{"formula": "ScGaAl2N4", "sg": "No. 6", "xc": "PET-MAD-S 1.6 (machine-learned potential)", "K_0 [GPa]": 182}
{"formula": "In2MoO6", "sg": "No. 136", "xc": "CHGNet 0.3.0 (machine-learned potential)", "K_0 [GPa]": 131}
{"formula": "V4Al2CO", "sg": "No. 164", "xc": "MACE-MPA-0 (machine-learned potential)", "K_0 [GPa]": 184}
{"formula": "MgZnHf2O6", "sg": "R3", "case": "on the lattice of MgZnGe2O6", "xc": "GGA-PBEsol", "K_0 [GPa]": 298}
{"formula": "Cd3SeTe2", "sg": "No. 156", "case": "with the lattice vectors of Hg3SeTe2", "xc": "PET-OMat-S+D3(BJ) (machine-learned potential)", "K_0 [GPa]": 38}
{"formula": "SrSnPCl", "sg": "No. 160", "xc": "PET-OMat-S (machine-learned potential)", "remark": "doubtful: it relaxed to a cell whose proportions differ from the given one's by over 8%", "K_0 [GPa]": 22}
{"formula": "RbBiO2", "sg": "No. 166", "xc": "MACE-MPA-0 (machine-learned potential)", "K_0 [GPa]": 65}
{"formula": "AuLiI2", "sg": "R3m", "xc": "GGA-PBEsol", "K_0 [GPa]": 25}